r2SCAN predicts that an O atom (bonded to 3 In and 1 Zn; 3.15 Å from the defect) at an O vacancy holding one H (charge -1; as H on metal; the missing O was bonded to 3 In and 1 Zn; nearest metals Zn at 2.1 Å, In at 2.3 Å, In at 2.5 Å, In at 2.5 Å and In at 2.8 Å) in low-density non-crystalline InGaZnO4 (mass density 5.53 g/cm³) (remark: such values missed their lab check; a learned potential made the glass; it may ionize in a larger cell; metals trap two of the electrons, and in HSE06 such forms are almost never as stable as charge +1) has a quadrupole coupling C_Q of ¹⁷O of -2.36 MHz and a field-gradient asymmetry η of 0.80. HSE06 on r2SCAN geometries gives an O atom (bonded to 2 In, 1 Ga and 1 Zn; to 1 In, 2 Ga and 1 Zn without the defect; 3.51 Å from the defect) at interstitial H (charge +1; as a hydroxyl; nearest metals Ga at 2.5 Å, In at 2.6 Å, Zn at 2.7 Å, In at 2.8 Å and Ga at 2.8 Å) in amorphous oxide with a metal composition of In:Ga:Zn = 2:3:1 (remark: such values missed their lab check; a learned potential made the glass) a quadrupole coupling C_Q of ¹⁷O of -3.17 MHz.